DFT results

Tl2CuNbS4 [Fddd]
functional: r2SCAN+rVV10
computed min. direct gap: 1.91 eV
bandgap calculated with spin–orbit coupling (SOC): 1.68 eV

As4La2O9 [#2]
functional: DFT-HSE06
computed min. direct gap: 4.74 eV
bandgap calculated with spin–orbit coupling (SOC): 4.66 eV

LiRb2S6U2 [#12]
functional: DFT-HSE06
computed min. direct gap: 0.57 eV

Cl6NaReTl [#163]
functional: DFT-HSE06
computed min. direct gap: 2.88 eV

CaFe2(SeO3)4 [P1]
functional: r2SCAN+U
computed min. direct gap: 2.39 eV

B2ClO4Pr [#2]
functional: DFT-HSE06
remark: 4f levels left out
computed min. direct gap: 6.60 eV

BiO7Sn2Y [#74]
functional: DFT-HSE06
computed min. direct gap: 4.18 eV
bandgap calculated with spin–orbit coupling (SOC): 3.67 eV
computed SOC-corrected minimum direct gap: 3.67 eV

CuPSe3 [#136]
functional: DFT-HSE06
computed min. direct gap: 1.54 eV
bandgap calculated with spin–orbit coupling (SOC): 1.47 eV

H4NO3P-II
functional: DFT-HSE06
computed min. direct gap: 7.44 eV
bandgap calculated with spin–orbit coupling (SOC): 7.39 eV

AgAuRb4Sb2 [#12]
functional: DFT-HSE06
computed min. direct gap: 1.75 eV
bandgap calculated with spin–orbit coupling (SOC): 1.67 eV
computed SOC-corrected minimum direct gap: 1.70 eV

Ca4MgSe5 [#166]
functional: GW (G0W0@r2SCAN)
computed min. direct gap: 4.70 eV
Z_VBM: 0.79
quasiparticle residue at the bottom of the conduction band: 0.81
bandgap calculated with spin–orbit coupling (SOC): 3.90 eV
computed SOC-corrected minimum direct gap: 4.59 eV

BaCo4LuO7 [#9]
functional: r2SCAN+U
computed min. direct gap: 1.04 eV

CeK2PbS4 [#10]
functional: DFT-HSE06
computed min. direct gap: 1.48 eV
bandgap calculated with spin–orbit coupling (SOC): 1.25 eV
computed SOC-corrected minimum direct gap: 1.36 eV

BaCaMgPSb [#36]
functional: DFT-HSE06
computed min. direct gap: 1.39 eV
bandgap calculated with spin–orbit coupling (SOC): 1.20 eV
computed SOC-corrected minimum direct gap: 1.29 eV

CoKO2 [#129]
functional: GW (G0W0@r2SCAN)
computed min. direct gap: 2.89 eV
bandgap calculated with spin–orbit coupling (SOC): 2.79 eV
Z_VBM: 0.61
quasiparticle residue at the bottom of the conduction band: 0.65

RbZnFe2Br8 [C2/m]
functional: DFT-HSE06
computed min. direct gap: 0.72 eV

BK3O13Sb4 [#2]
functional: DFT-r2SCAN
computed min. direct gap: 2.98 eV
bandgap calculated with spin–orbit coupling (SOC): 2.89 eV

Ag2AsO6V [#2]
functional: DFT-HSE06
computed min. direct gap: 2.96 eV
bandgap calculated with spin–orbit coupling (SOC): 2.88 eV

CsF6FeGa [#74]
functional: DFT-HSE06
computed min. direct gap: 3.47 eV

Ce2MgNa3S6 [#12]
functional: DFT-HSE06
computed min. direct gap: 0.13 eV

GaO9P3 [#9]
functional: DFT-r2SCAN
computed min. direct gap: 6.05 eV

C12H14BiBr5N2 [P21]
functional: DFT-HSE06
computed min. direct gap: 2.27 eV
bandgap calculated with spin–orbit coupling (SOC): 1.83 eV
computed SOC-corrected minimum direct gap: 1.83 eV

Br7NaSr3 [#63]
functional: DFT-HSE06
computed min. direct gap: 4.98 eV
bandgap calculated with spin–orbit coupling (SOC): 4.92 eV

C12H18N2O2 [#14]
functional: DFT-HSE06
computed min. direct gap: 6.18 eV
bandgap calculated with spin–orbit coupling (SOC): 6.12 eV

Ag2FrRbTe2 [#164]
functional: DFT-HSE06
computed min. direct gap: 1.30 eV
bandgap calculated with spin–orbit coupling (SOC): 1.09 eV
computed SOC-corrected minimum direct gap: 1.09 eV

C6H12K2MnN8O16 [P-1]
functional: r2SCAN+U+rVV10
computed min. direct gap: 1.39 eV

Li6O7Pd2 [#2]
functional: DFT-HSE06
computed min. direct gap: 2.62 eV
bandgap calculated with spin–orbit coupling (SOC): 2.44 eV

K3Pr2HoO6 [C2/m]
functional: DFT-HSE06
remark: 4f levels left out
computed min. direct gap: 5.25 eV

Ru4SiTi3 [#166]
functional: DFT-HSE06
computed min. direct gap: 0.48 eV
bandgap calculated with spin–orbit coupling (SOC): 0.42 eV
computed SOC-corrected minimum direct gap: 0.42 eV

MgMn2O4 [#4]
functional: r2SCAN+U
computed min. direct gap: 1.43 eV

Br4Cs2F2Np [#12]
functional: DFT-HSE06
computed min. direct gap: 3.26 eV

H6IrLiMg [#215]
functional: DFT-HSE06
computed min. direct gap: 5.06 eV
bandgap calculated with spin–orbit coupling (SOC): 4.52 eV
computed SOC-corrected minimum direct gap: 4.88 eV